Computed values

We ran HISS on Cu on In's site with added H near the interface of amorphous Al2O3 on bixbyite In2O3(001) (3.7 Å into the bixbyite In2O3 from interface 1) (remark: one site in one model; the same calculation in HSE06 missed its lab check) and found that its +1/0 transition level above the VBM of bixbyite In2O3 is 1.19 eV.